Calculated properties

the (11-20) VCoSi surface in R-3m (7.5 Å film) was studied in PBEsol (remark: doubtful), where its E<sub>vac</sub> − E<sub>F</sub> equals 4.65 eV.
Within r2SCAN+rVV10, the (1 1 0) Ir<sub>3</sub>InAl<sub>2</sub> surface in P4/mmm (4.2 Å film) is found to have an E<sub>vac</sub> − E<sub>F</sub> of 4.97 eV.
Within HSE06, the (100) surface of HfCoSi3 in Cmmm (7.6 Å film) is found to have an E<sub>vac</sub> − E<sub>F</sub> of 4.68 eV.
the (0 0 1) Pd<sub>7</sub>Cu<sub>4</sub>In surface in P-1 (13.2 Å film) was studied in PBEsol, where its E<sub>vac</sub> − E<sub>F</sub> equals 5.03 eV.
Within r2SCAN, the (1 0 0) AgGa<sub>2</sub>AsSe<sub>2</sub> surface in I-4m2 (8.0 Å film) is found to have an E<sub>vac</sub> − E<sub>F</sub> of 4.55 eV.
Within LDA, the (1 1 0) B2 AlY surface (15.1 Å film) is found to have an E<sub>vac</sub> − E<sub>F</sub> of 3.59 eV.
Within r2SCAN, the (1 0 1) Ba<sub>3</sub>Cu<sub>2</sub>O<sub>6</sub> surface in I4/mmm (7.7 Å film) is found to have an E<sub>vac</sub> − E<sub>F</sub> of 4.56 eV.
Within HSE06, the (1 1 1) BaBi<sub>3</sub> surface in Pm-3m (5.8 Å film) (remark: doubtful) is found to have an E<sub>vac</sub> − E<sub>F</sub> of 3.19 eV.